LDA+U predicts that Sr₃NiO₄ in R-3c has a magnetic moment of 0.25 μB per atom.

DFT-LDA gives FrRuCl₂F₄ in P-1 (remark: not the ground state) a magnetic moment of 0.38 μB per atom.

DFT (PBEsol) predicts that antiperovskite Gd₃AlC (-1.2% biaxial strain in the (001) plane) has a magnetic moment of 4.25 μB per atom.

LDA+U predicts that ordered CuSn₀.₅Si₀.₅O₃ in Pmm2 (remark: not the ground state) has a magnetic moment of 0.20 μB per atom.

PBEsol+SOC gives Ni₄Cu₃ in R3 a magnetic moment of 0.18 μB per atom.

r2SCAN meta-GGA predicts that AlB2-type chromium diboride has a magnetic moment of 0.67 μB per atom.

rSCAN predicts that L12 TiCo₃ in Pm-3m (remark: doubtful) has a magnetic moment of 0.70 μB per atom.

PBEsol+U gives PrGaSe₂ in Pm a magnetic moment of 0.50 μB per atom.

DFT (PBEsol) predicts that Sr₂RuInO₆ in Fm-3m (remark: not the ground state) has a magnetic moment of 0.30 μB per atom.

SCAN gives TiTaO₄ in I4₁md a magnetic moment of 0.17 μB per atom.

HSE06 hybrid DFT gives rhombohedral lanthanum ferrite (+2.4% biaxial strain in the (0001) plane) a magnetic moment of 1.00 μB per atom. Experiment gives unstrained LaFeO3 (orthorhombic perovskite, Pnma) a saturation moment per atom of 0.0088 μB (single crystal, in a saturating field, weak ferromagnetic moment of canted antiferromagnet, bulk).

BLYP gives CrS (chromium(II) sulfide) in P6₃/mmc (remark: not the ground state) a magnetic moment of 1.83 μB per atom.

WC gives CoAlGe in P4/nmm (+2% biaxial strain in the (110) plane) a magnetic moment of 0.14 μB per atom.

PBEsol+SOC predicts that Sr₂Cr₂OSe₂F₂ in I4/mmm (at 12 GPa) has a magnetic moment of 0.79 μB per atom.

r2SCAN+rVV10 gives NiPtF₆ in R-3 (+1.5% biaxial strain in the (10-10) plane, other dimensions held) a magnetic moment of 0.25 μB per atom. When unstrained NiPtF6 (LiSbF6 type, R-3) is measured, the saturation moment per atom is 0.136 μB (4.2 K, magnetization vs 1/H).

r2SCAN meta-GGA gives CoCu₅ in Cmmm (on the lattice of PdCu5) a magnetic moment of 0.30 μB per atom.

r2SCAN meta-GGA predicts that Cr5Pt in Cmmm (remark: doubtful) has a magnetic moment of 0.65 μB per atom.

HSE06 hybrid DFT gives Ti4MoCu3 in P4/mmm a magnetic moment of 0.39 μB per atom.

HSE06 hybrid DFT predicts that GeV2S4Se2 in P-3m1 has a magnetic moment of 0.22 μB per atom.

DFT (PBEsol) predicts that C38-type manganese aluminum germanide (-2% uniaxial strain along [001]) has a magnetic moment of 0.56 μB per atom. In the lab, unstrained MnAlGe (Cu2Sb type, P4/nmm) shows a saturation moment per atom of 0.567 μB (spontaneous moment).

HSE06+D3(BJ) predicts that PtNO2F6 in Cmmm (at 1 GPa) has a magnetic moment of 0.10 μB per atom.

r2SCAN+SOC gives HfNbMn2 in P4/mmm a magnetic moment of 0.14 μB per atom.

WC predicts that Zr₂VIn₃ in R-3m has a magnetic moment of 0.17 μB per atom.

WC gives Cs2CoCl5F in I4mm a magnetic moment of 0.11 μB per atom.